| Crystal | Space group | Case | Method | Remark | Solute-vacancy binding energy (positive if they attract) [eV] |
|---|---|---|---|---|---|
| MoN | No. 62 | vacancy-mediated migration of Os, substituting for Mo, with an Mo vacancy partner, cell setting b < c < a | DFT (r2SCAN) | not checked against measurements; the perfect host can distort, which makes this less sure | 0.36 |
| RhAl | No. 221 | vacancy-mediated migration of Ag, on the Al sublattice, in a pair with one Al vacancy | DFT (r2SCAN) | not checked against measurements | -0.15 |